Computed values

The (001) surface of HfCrSi [Pnma] (11.7 Å film) was studied in HISS (remark: doubtful: it includes the strain energy of another functional's geometry), where its E_surf equals 3.06 J m⁻².